First-principles data

Crystal, Symmetry, Functional, Result
Al5 As3 P2, "Imm2, No. 44", OFR2, formation enthalpy -0.59 eV/atom
HgCdZn2Se4, Pmm2, r2SCAN, harmonic average of the effective mass of holes over crystal directions 0.200 m_e